{"formula": "distorted cubic TaN(100) without adsorbates", "case": "surface Ta atom (bonded to 5 N, and to Si of the adsorbate; 0.6 Å below the adsorbate-free surface's top heavy atom) beside reacted SiH2Cl2 (split into ClH2Si (on Ta) and Cl (on Ta)), θ = 0.65 nm⁻²", "xc": "RPBE ΔSCF on r2SCAN+rVV10 geometries", "remark": "its lab check passed, but had no case like this; the thin slab distorts; the surface is metastable, as it has a lower form; the slab is probably too thin, so it may be 0.4 eV off; other products may be lower", "Ta 4f7/2 core-level shift with respect to the substrate line [eV]": -0.45}
{"formula": "a-Si3N4 with 4.3 NH2/nm² and 4.3 NH/nm²", "case": "Ta atom (bonded to 5 Cl, and to N of the surface) of intact adsorbed TaCl5, θ = 0.86 nm⁻²", "xc": "r2SCAN ΔSCF on r2SCAN+rVV10 geometries", "remark": "not checked against measurements; one small patch, and a learned potential made the glass; the surface is metastable, as it has a lower form; a bond of the surface opens; less sure, as electrons probably drifted into a level that the hole pulls down; less sure for a transition metal in a compound", "Ta 4f7/2 chemical shift referenced to the tantalum atom bonded to 5 Cl in the free TaCl5 molecule [eV]": -3.46, "final-state relaxation contribution to the Ta 4f7/2 chemical shift from tantalum bonded to 5 chlorine atoms in the free TaCl5 molecule [eV]": -1.36}
{"formula": "α-cristobalite SiO2(101) slab with single (Q3) silanols at a coverage of 4.9 nm⁻²", "case": "Ta atom (bonded to 5 O, and to O of the surface) of intact adsorbed Ta(OEt)5, θ = 0.61 nm⁻²", "xc": "HSE06 ΔSCF on r2SCAN+rVV10 geometries", "remark": "not checked against measurements; less sure for a transition metal in a compound", "core-level Ta 4f7/2 binding-energy shift (relative to Ta bonded to 5 O in gaseous Ta(OEt)5) [eV]": 0.28}
{"formula": "H-terminated Si(100)-(2×1) (one H per dimer atom)", "case": "Ta atom (bonded to H and 5 Cl) of intact adsorbed TaCl5, θ = 0.85 nm⁻²", "xc": "r2SCAN ΔSCF on r2SCAN+rVV10 geometries", "remark": "not checked against measurements; less sure, as electrons probably drifted into a level that the hole pulls down; less sure for a transition metal in a compound", "Ta 4f7/2 chemical shift referenced to the tantalum atom bonded to 5 Cl in the free TaCl5 molecule [eV]": -2.20, "final-state relaxation contribution to the Ta 4f7/2 chemical shift from tantalum bonded to 5 chlorine atoms in the free TaCl5 molecule [eV]": -1.69}
{"formula": "bare non-crystalline InGaZnO4", "case": "Ta atom (bonded to 5 Cl, and to O of the surface) of intact adsorbed TaCl5, θ = 0.86 nm⁻²", "xc": "r2SCAN ΔSCF on r2SCAN+rVV10 geometries", "remark": "not checked against measurements; one small patch, and a learned potential made the glass; partly dissociated, with a bond stretched by over 18%; a bond of the surface opens; less sure, as electrons probably drifted into a level that the hole pulls down; less sure for a transition metal in a compound", "Ta 4f7/2 chemical shift referenced to the tantalum atom bonded to 5 Cl in the free TaCl5 molecule [eV]": -1.08, "final-state relaxation contribution to the Ta 4f7/2 chemical shift from tantalum bonded to 5 chlorine atoms in the free TaCl5 molecule [eV]": -0.97}
{"formula": "Ir(111) slab with a p(2×2) array of O adatoms in threefold fcc positions (¼ monolayer)", "case": "Ta atom (bonded to 5 N) of intact adsorbed Ta(NMe2)5, θ = 0.98 nm⁻²", "xc": "PBEsol ΔSCF on r2SCAN+rVV10 geometries", "remark": "not checked against measurements; at best metastable, as a reacted form is lower; less sure for a transition metal in a compound", "core-level Ta 4f7/2 binding-energy shift (relative to Ta bonded to 5 N in gaseous Ta(NMe2)5, after adding the adsorbate-free surface's work function) [eV]": 0.81}
{"formula": "hydroxylated monoclinic HfO2 (001) facet with 7.6 μ-OH groups per nm²", "case": "Ta atom (in Cl4Ta; bonded to 4 Cl, and to 2 O of the surface) of the adsorbed product of the step O-H* + TaCl5 → O-TaCl4* + HCl, θ = 0.95 nm⁻²", "xc": "HSE06 ΔSCF on r2SCAN+rVV10 geometries", "remark": "not checked against measurements; the product may have lower forms; less sure for a transition metal in a compound", "Ta 4f7/2 chemical shift referenced to the tantalum atom bonded to 5 Cl in the free TaCl5 molecule [eV]": -2.13}
{"formula": "bare α-Al2O3(0001)", "case": "Ta atom (bonded to 5 Cl, and to 3 O of the surface) of intact adsorbed TaCl5, coverage 0.73 per nm²", "xc": "r2SCAN ΔSCF on r2SCAN+rVV10 geometries", "remark": "not checked against measurements; less sure, as electrons probably drifted into a level that the hole pulls down; less sure for a transition metal in a compound", "Ta 4f7/2 chemical shift referenced to the tantalum atom bonded to 5 Cl in the free TaCl5 molecule [eV]": -1.43, "final-state relaxation contribution to the Ta 4f7/2 chemical shift from tantalum bonded to 5 chlorine atoms in the free TaCl5 molecule [eV]": -1.41}
{"formula": "bare Rh(111)", "case": "Ta atom (bonded to 5 Cl, and to 3 Rh of the surface) of intact adsorbed TaCl5, coverage 1.01 per nm²", "xc": "RPBE ΔSCF on r2SCAN+rVV10 geometries", "remark": "not checked against measurements; less sure for a transition metal in a compound", "Ta 4f7/2 binding energy shift relative to Ta bonded to 5 Cl in gas-phase TaCl5, with the work function of the adsorbate-free surface added [eV]": -4.22}
{"formula": "bare (0001)-oriented ruthenium surface", "case": "Ta atom (in C8H24N4Ta; bonded to 4 N, and to 3 Ru of the surface) of the adsorbed product of the step Ta(NMe2)5 → Ta(NMe2)4* + NMe2*, θ = 0.99 nm⁻²", "xc": "RPBE ΔSCF on r2SCAN+rVV10 geometries", "remark": "not checked against measurements; the product may have lower forms; less sure for a transition metal in a compound", "core-level Ta 4f7/2 binding-energy shift (relative to Ta bonded to 5 N in gaseous Ta(NMe2)5, after adding the adsorbate-free surface's work function) [eV]": -0.38}
{"formula": "clean CoSi2(111) surface with Si–Co–Si trilayer termination", "case": "Ta atom (bonded to 5 N) of intact adsorbed Ta(NMe2)5, θ = 0.91 nm⁻²", "xc": "r2SCAN ΔSCF on r2SCAN+rVV10 geometries", "remark": "not checked against measurements; at best metastable, as a reacted form is lower; less sure for a transition metal in a compound", "core-level Ta 4f7/2 binding-energy shift (relative to Ta bonded to 5 N in gaseous Ta(NMe2)5, after adding the adsorbate-free surface's work function) [eV]": 0.81, "initial-state part of the Ta 4f7/2 shift (relative to Ta bonded to 5 N in gaseous Ta(NMe2)5, after adding the adsorbate-free surface's work function) [eV]": 2.58, "final-state (screening) part of the Ta 4f7/2 shift (relative to Ta bonded to 5 N in gaseous Ta(NMe2)5, after adding the adsorbate-free surface's work function) [eV]": -1.77}
{"formula": "bare (110)-oriented molybdenum surface", "case": "Ta atom (in C8H24N4Ta; bonded to 4 N, and to Mo of the surface) of the adsorbed product of the step Ta(NMe2)5 → Ta(NMe2)4* + NMe2*, θ = 0.89 nm⁻²", "xc": "PBEsol ΔSCF on r2SCAN+rVV10 geometries", "remark": "not checked against measurements; the product may have lower forms; less sure for a transition metal in a compound", "core-level Ta 4f7/2 binding-energy shift (relative to Ta bonded to 5 N in gaseous Ta(NMe2)5, after adding the adsorbate-free surface's work function) [eV]": -0.52}